Q: What does r²SCAN give for orthorhombic Ti$_{2}$Pd$_{3}$(110) surface (#63) (4.4 Å film)?
A: The mean nearest-neighbour distance is 2.464 Å, the separation of the film's two opposite outermost atomic planes is 3.517 Å and the minimum interatomic distance is 2.442 Å.

Q: What does HSE06+D3 give for a 2D sheet of rhombohedral CuBiSeTe (#166) (1 layer)?
A: The mean nearest-neighbour distance is 2.723 Å, the height difference Δz between the highest and lowest atoms is 10.83 Å and the unit-cell parameter a is 4.219 Å.

Task: estimate the r²SCAN result for orthorhombic BaPd$_{2}$Al(100) surface (#59) (8.6 Å film).
Answer: mean nearest-neighbour distance 2.686 Å, separation of the film's two opposite outermost atomic planes 7.013 Å and minimum interatomic distance 2.488 Å

Q: What does r²SCAN give for the (110) surface of SrPt2In3 (Cmcm) (20.2 Å film)?
A: The mean nearest-neighbour distance is 2.815 Å, the separation of the film's two opposite outermost atomic planes is 19.26 Å and the minimum interatomic distance is 2.693 Å.

Q: What does r²SCAN give for monoclinic La$_{6}$GeTe$_{5}$(010) surface (#12) (20.2 Å film)?
A: The mean nearest-neighbour distance is 3.114 Å, the separation of the film's two opposite outermost atomic planes is 18.53 Å and the minimum interatomic distance is 2.922 Å.

Task: estimate the r²SCAN result for tetragonal Pt$_{7}$Ga$_{2}$Sn(100) surface (#139) (8.1 Å film).
Answer: mean nearest-neighbour distance 2.552 Å, separation of the film's two opposite outermost atomic planes 6.434 Å and minimum interatomic distance 2.481 Å

Task: estimate the r²SCAN result for tetragonal BaZn$_{2}$AlGe(100) surface (#107) (8.9 Å film).
Answer: mean nearest-neighbour distance 2.754 Å, separation of the film's two opposite outermost atomic planes 7.112 Å and minimum interatomic distance 2.523 Å

Q: What does r²SCAN give for hexagonal AgF(10-10) surface (#194) (7.9 Å film)?
A: The mean nearest-neighbour distance is 2.362 Å, the separation of the film's two opposite outermost atomic planes is 6.293 Å and the minimum interatomic distance is 2.324 Å.

Q: What does r²SCAN give for rhombohedral Rb$_{3}$Na$_{2}$AuSb$_{2}$(10-10) surface (#166) (8.3 Å film)?
A: The mean nearest-neighbour distance is 3.098 Å, the separation of the film's two opposite outermost atomic planes is 11.01 Å and the minimum interatomic distance is 2.600 Å.

Q: What does GGA-PBEsol give for a thin (0001)-oriented layer of CoNi$_{3}$Cu$_{2}$ (about 12 Å thick, with Ru for the outermost Ni)?
A: The mean nearest-neighbour distance is 2.445 Å, the height difference Δz between the highest and lowest atoms is 10.46 Å and the distance from a substituted site to the nearest host atom in the film is 2.468 Å.

Q: What does r²SCAN+D3(BJ) give for a 2D sheet of monoclinic WV$_{3}$Se$_{8}$ (#8) (1 layer)?
A: The mean nearest-neighbour distance is 2.493 Å, the height difference Δz between the highest and lowest atoms is 3.253 Å, the unit-cell parameter a is 3.315 Å and the lattice parameter b is 11.54 Å.

Task: estimate the HSE result for the (100) surface of FeSO4 (Pmn21) (8.9 Å film) (remark: not the ground state).
Answer: mean nearest-neighbour distance 1.566 Å, separation of the film's two opposite outermost atomic planes 8.236 Å and minimum interatomic distance 1.446 Å

Q: What does r²SCAN give for tetragonal PtAu$_{4}$Ag$_{4}$(001) surface (#139) (8.2 Å film)?
A: The mean nearest-neighbour distance is 2.821 Å, the separation of the film's two opposite outermost atomic planes is 6.209 Å and the minimum interatomic distance is 2.791 Å.

Q: What does r²SCAN give for tetragonal RuO$_{2}$(110) surface (#136) (6.3 Å film)?
A: The mean nearest-neighbour distance is 1.907 Å, the separation of the film's two opposite outermost atomic planes is 5.727 Å and the minimum interatomic distance is 1.843 Å.

Task: estimate the r²SCAN result for the (100) surface of La2Pd2Sn (P4/mbm) (15.6 Å film).
Answer: mean nearest-neighbour distance 2.907 Å, separation of the film's two opposite outermost atomic planes 14.25 Å and minimum interatomic distance 2.786 Å

Q: What does GGA-PBEsol give for tetragonal MoCo$_{3}$Al$_{2}$(110) surface (#123) (3.9 Å film)?
A: The mean nearest-neighbour distance is 2.416 Å, the separation of the film's two opposite outermost atomic planes is 2.365 Å and the minimum interatomic distance is 2.398 Å.